an extra Cl atom in amorphous MoN, mean over cells, no tunneling
functional: RPBE + harmonic transition-state theory on rescaled r2SCAN geometries and vibrations
remark: not checked against measurements; a site's energy may be too low, if the glass itself settled; a most stable site has a host atom moved to another place, and a lower one may have been missed; mostly host atoms move at a saddle, so the prefactor is poor; the glass itself settled at a site, which makes this unsure; leaves out a cell with no converged saddle; for H in metallic glasses such barriers are mostly above the measured ones; a learned potential made the glass; may be off by several orders of magnitude
log10 of the diffusivity in m²/s (25 °C): -77.3
log10 of the diffusivity in m²/s (100 °C): -63.2
log10 of the diffusivity in m²/s (400 °C): -38.4

4-atom Au cluster on the bare, p(2×2)-reconstructed Ge(100) surface with buckled dimers, lowest total energy among the structures sampled, no cluster-surface reaction
functional: HSE06+D3(BJ)//r2SCAN+rVV10
remark: the same calculation in r2SCAN+rVV10 missed its lab check; rests on an intact structure that is metastable against reacting with the surface; the flat form isn't level
binding energy per atom against free atoms (positive if bound): 3.06 eV
energy to split into adsorbed clusters of 2 and 2 atoms: 0.73 eV

isolated slab with 6 metal-atom layers built from bulk P21/c ZrO2 in the (010) orientation, +3% in-plane biaxial strain, unpassivated
functional: r2SCAN+rVV10
remark: the same calculation in HSE06 missed its lab check; the k-mesh can miss a band edge
ionisation energy (from the bulk band edge, mean of both faces): 8.11 eV

amorphous phase of In-Ga-Zn-O with 1:1:2 cation stoichiometry, Ga atom (bonded to 4 O; 3.53 Å from the defect) at interstitial H (charge -1; as H on metal; nearest metals Zn at 1.7 Å, Zn at 1.8 Å, Ga at 2.2 Å, Zn at 2.9 Å and Zn at 3.1 Å)
functional: LAK on r2SCAN geometries
remark: such values missed their lab check; a learned potential made the glass; usually not the lowest form at this charge; includes a lasting rearrangement of the glass
quadrupole coupling C_Q of ⁷¹Ga: 23.0 MHz

gas-phase ion-pair formation e⁻ + Ga(vinyl) → Ga⁺ + C2H3⁻ + e⁻
functional: CCSD(T)//ωB97X-D3(BJ)
remark: not checked against measurements
thermochemical threshold energy at 0 K: 8.36 eV

clean Rh(111), Cl atom (in Cl2Si; bonded to Si; one of 2 alike) of reacted Si2Cl6 (split into 2 × Cl2Si (on Rh) and 2 × Cl (on Rh)), at a coverage of 1.01/nm²
functional: RPBE ΔSCF on r2SCAN+rVV10 geometries
remark: its lab check passed, but had no case like this; other products may be lower
core-level Cl 2p3/2 binding energy (from the Fermi level, calibrated to one measured line): 198.90 eV

Zr-doped SnO2 (P42/mnm, 4.17% of Sn sites substituted, 1.1×10²¹ cm⁻³), regularly spaced neutral dopants, constrained to the pristine r2SCAN cell, no SO coupling
functional: LAK on r2SCAN geometries
remark: not checked against measurements
shift of the valence band edge on doping (aligned at the host's cores): -0.003 eV
spectral weight kept by the valence band edge: 100 %
share of the valence band edge on Zr: 0.0 %
shift of the conduction band edge on doping (aligned at the host's cores): 0.178 eV
spectral weight kept by the conduction band edge: 94 %
share of the conduction band edge on Zr: 0.6 %

the transition state of the gas-phase oxidative addition Rh(Me-amd)(CO)2 + SiH4 → RhH(Me-amd)(SiH3)(CO)2, singlet path; Me-amd: N,N'-dimethylacetamidinate
functional: ωB97X-D3(BJ)
Si-H distance (breaking bond): 1.64 Å
Si-H Mayer bond order (breaking bond): 0.61
Rh-Si distance (forming bond): 2.58 Å
Rh-Si Mayer bond order (forming bond): 0.45
Rh-H distance (forming bond): 1.71 Å
Rh-H Mayer bond order (forming bond): 0.38

CH2CHCHCH2* on Ir(111)
functional: detailed balance with unit sticking on r2SCAN+rVV10//rev-vdW-DF2
remark: the same calculation in rev-vdW-DF2 missed its lab check on binding energies
log10 of the desorption rate constant in s⁻¹ (200 °C): -10.7
log10 of the desorption rate constant in s⁻¹ (300 °C): -5.6
log10 of the desorption rate constant in s⁻¹ (400 °C): -2.0

reaction Ti(N(CH3)2)3(Cp)* + H* → Ti(N(CH3)2)3* + CpH* on N/Ti-terminated TiN(100)
functional: harmonic transition-state theory on rev-vdW-DF2
remark: this method missed its lab check on barriers; the path may rise further; a lower path, on which other bonds change too, may exist; only an estimate, as no saddle converged
log10 of the forward rate constant in s⁻¹ (200 °C, per site at unit coverages): -5.6
log10 of the forward rate constant in s⁻¹ (300 °C, per site at unit coverages): -2.2
log10 of the forward rate constant in s⁻¹ (400 °C, per site at unit coverages): 0.2
log10 of the backward rate constant in s⁻¹ (300 °C, per site at unit coverages): -11.2

PH3 adsorbed on fluorinated bixbyite In2O3(111), with 3.4 bridging F per nm², coverage 0.56 per nm², intact
functional: RPBE-D3//r2SCAN+rVV10
remark: not checked against measurements
adsorption energy (negative if bound): -0.66 eV

peroxide-type STH defect (q = +2) in a-InGaZnO (In/Ga/Zn = 5/1/3), residing within a few Å of an O atom with states at the top of the valence band, original first shell: 1 Zn at 2.00 Å, 2 In at 2.09 and 2.14 Å
functional: HISS
remark: a learned potential made the glass; not checked against measurements, and a related check on crystals missed; one site in one model
transition level below conduction band (+2/0): 1.69 eV
transition level above valence band (+2/0): 1.46 eV

(10-15) TB in WC-type MoP
functional: PBEsol
remark: not checked against measurements; a lower structure may exist
grain boundary energy: 1.706 J/m²

aminated monoclinic HfO2(001) (3.8 bridging NH2/nm², 3.8 bridging OH/nm²) after adsorption of 3.8 HCl/nm², surface unit cell of 1.05 nm²
functional: HSE06//r2SCAN+rVV10
remark: a rebuilt layer, which a real surface needn't reach; the starting surface has a lower form
highest occupied level of the slab (relative to vacuum): -6.53 eV
lowest unoccupied level of the slab (relative to vacuum): -1.34 eV

a parallel bilayer of SnS2 on HfS2 in AbC AbC stacking, sites lettered from the bottom, anions in capitals, strained to a common lattice
functional: HSE06-D3(BJ) on r2SCAN+rVV10 geometries
remark: not checked against measurements
electrostatic potential step (vacuum above minus below): -26.0 mV

clean Mo(110), MoCl5 adsorbed on a full inhibitor layer of 1,2,4-triazole (bound by triazole → C2H3N3*; 2.6 per nm²), less one molecule per cell,, 1.54 nm² surface unit cell
functional: optB88-vdW//r2SCAN+rVV10
remark: not checked against measurements
molecular adsorption energy (negative if bound): -6.50 eV

the aqueous cleavage of the Si-C bond of SiF3-CH3 (a cluster model of a low-k organosilicate) by HF2⁻, 3 further explicit waters, etchant at 1 mol/L, associative path
functional: PBE0-D3(BJ)/SMD//B3LYP-D4
remark: this method missed its lab check
Gibbs energy of the reactant complex relative to the separated reactants (25 °C): 28.5 kJ/mol
Gibbs energy of the first transition state relative to the separated reactants (Si-F forms, 25 °C): 38.8 kJ/mol
Gibbs energy of the first intermediate relative to the separated reactants (adduct, 25 °C): 14.0 kJ/mol
Gibbs energy of the second transition state relative to the separated reactants (Si-F forms and H transfer, 25 °C): 44.3 kJ/mol
Gibbs energy of the second intermediate relative to the separated reactants (adduct, 25 °C): 43.0 kJ/mol
Gibbs energy of the third transition state relative to the separated reactants (Si-C breaks and 2 H transfers, 25 °C): 116.6 kJ/mol

Si3Ge (P-4m2) at a substitutional Sb doping level of 1.5×10²¹/cm³ (12.5% of Ge positions), ordered alloy supercell, periodic charge-neutral doping, pristine r2SCAN lattice constants, SOC not included
functional: LAK on r2SCAN geometries
remark: the same calculation in HSE06 missed its lab check
optical effective mass (undoped host with as many electrons in rigid bands): 0.473 m_e
unscreened plasma energy (undoped host with as many electrons in rigid bands): 2.10 eV

substitutional molybdenum on an tantalum site in a-Ta36Si14N50, mean value over the sites sampled
functional: RPBE on r2SCAN geometries
remark: not checked against measurements; a learned potential made the glass; the electronic state varies in some hops; only 1 site gave a value; sites were chosen for an easy hop of the host's atom
barrier to hop into a neighbouring Ta vacancy: 1.20 eV
activation energy of the vacancy hop relative to Ta's own (barrier difference less binding): 0.95 eV

the reaction SiHF2* → SiF2* + H* on Ru/Si-terminated CsCl-type RuSi(110)
functional: optB88-vdW//rev-vdW-DF2
remark: the same calculation in rev-vdW-DF2 missed its lab check
activation barrier from the adsorbed reactant: 0.50 eV

gas-phase electron-impact dissociative ionization e + TeCl2 → TeCl⁺ + Cl + 2e
functional: r2SCAN-D4//ωB97X-D3(BJ)
remark: not checked against measurements
thermochemical threshold energy at 0 K: 11.34 eV

amorphous SiO2 film surface with an areal OH density of 4.1/nm², reaction O-H* + HfCl4 → O-HfCl3* + HCl at a full inhibitor layer of (3-aminopropyl)triethoxysilane (bound by APTES + H* → SiC7H18NO2* + C2H6O; 1.4 per nm²), 1.45 nm² surface unit cell
functional: HSE06-D3(BJ)//r2SCAN+rVV10
remark: not checked against measurements; one patch of a glass that a learned potential made; the slab has a lower form
reaction energy (from the separated reactants to the separated products): -0.68 eV

Ti3SiC2 (space group P63/mmc)
functional: TASK
remark: not checked against measurements
Fermi surface area summed over both spins: 20.6 Å⁻²
mean Fermi velocity: 5.94 ×10⁵ m/s
density of states at the Fermi level: 0.350 states/(eV atom)

GaAs (space group F-43m), P on Ga's site at the As core of the 90° Shockley partial, Burgers vector 1/6⟨112⟩, line along ⟨110⟩, glide plane (111), core structure: glide set, with the double-period reconstruction, one defect per 16.0 Å of line
functional: HSE06 on r2SCAN geometries
remark: not checked against measurements; includes the potential of a charged line, which depends on the cell
transition level above the bulk valence band (0/-1, at the core): 0.67 eV
transition level above the bulk valence band (-1/-2, at the core): 0.71 eV